DFT results

r²SCAN+SOC gives the (001) surface of InBr2 (Pnna) (5.2 Å film) (remark: doubtful: it includes the strain energy of another functional's geometry) a surface energy σ of 0.05 J/m².

r²SCAN+SOC gives the (11-20) surface of SrCuGe (P63/mmc) (6.2 Å film) (remark: doubtful: it includes the strain energy of another functional's geometry) a surface energy σ of 1.00 J/m².

GGA-PBEsol gives the (110) surface of Pb2HgO2Cl2 (C2/m) (11.0 Å film) a surface energy σ of 0.35 J/m².

HISS gives the (101) surface of α-cristobalite GeO2 (P41212) (4.1 Å film) (remark: doubtful: it includes the strain energy of another functional's geometry) a surface energy σ of 0.44 J/m².

DFT-LDA gives the (0001) surface of Au3SnBi3 (R-3) (11.3 Å film) (remark: doubtful: it includes the strain energy of another functional's geometry) a surface energy σ of 0.51 J/m².

GGA-PBEsol predicts that a (001)-oriented surface of NbAu₂ (Cmcm) (4.8 Å thick) has a surface energy σ of 1.20 J/m².

r²SCAN+D4 gives a (100)-oriented surface of In₃Ga₂AsSb₄ (Imm2) (6.7 Å thick) a surface energy σ of 0.62 J/m².

HISS predicts that a (100)-oriented surface of Ga₄GeSb₂Te (I4̄2m) (15.1 Å thick) (remark: doubtful: it includes the strain energy of another functional's geometry) has a surface energy σ of 0.89 J/m².